ordered Hf$_{0.5}$Zr$_{0.5}$O$_2$(001) surface [No. 14], 5.4-Å-thick slab by LDA (remark: doubtful: it includes the strain energy of another functional's geometry) => E$_{surf}$ 1.52 J/m2
hexagonal diamond Si(10$\bar{1}$0) surface, 13.3 Å thick hydrogen-passivated film by HSEsol => computed minimum direct band gap 1.294 eV; vs lab value: bulk Si (Fd-3m): smallest direct gap 3.5 eV (single crystal, approximate)
CuRu$_3$(111) surface [No. 221], 6.5-Å-thick slab by vdW-DF-cx (remark: doubtful: it includes the strain energy of another functional's geometry) => E$_{surf}$ 2.42 J/m2
Ag$_3$In$_3$Sn$_2$ [No. 156], Zn replacing In (Zn$_{In}$) (next to 9 In and 3 Sn), 1 out of 12 by PET-OMat-S (machine-learned potential) => energy of substitution 0.32 eV
RuRhAl$_2$ [No. 123], Pd replacing Rh (Pd$_{Rh}$), 1 out of 8 by PBE (remark: doubtful) => N(E) within ~0.4 eV of E$_F$ 0.358 states/eV per atom
Sr$_2$ZrTiO$_6$ [No. 87], Cl replacing O (Cl$_{O}$) (6-fold site), 1 out of 24 by PBE => energy of substitution 3.70 eV
Cd$_5$SSe$_2$Te$_2$(11$\bar{2}$0) surface [No. 160], 8.9-Å-thick slab by PET-OMAD-S+D3(BJ) (machine-learned potential) => E$_{surf}$ 0.48 J/m2
NaMnAs [P4/nmm], Zn substituting for Mn, 1 in 8 by PBE => computed widest gap in the density of states around E$_F$ 0.342 eV, computed HOMO-LUMO gap 0.342 eV
SnGeSb2 [I-42d] by LDA => N(E) within ~0.2 eV of E$_F$ 0.522 states/eV per atom
ordered In$_{0.75}$Ga$_{0.25}$Sb(010) surface [No. 8], 4.6-Å-thick slab by vdW-DF-cx => VBM depth below vacuum 4.77 eV
InGa3TeSe3 [P3m1] by PBE+D3(BJ) => length of lattice vector a 3.908 Å, cell parameter along the c axis 16.29 Å
Sb, thin (10$\bar{1}$1)-oriented layer, thickness ≈ 11 Å by LDA => computed band gap E$_g$ 0.00 eV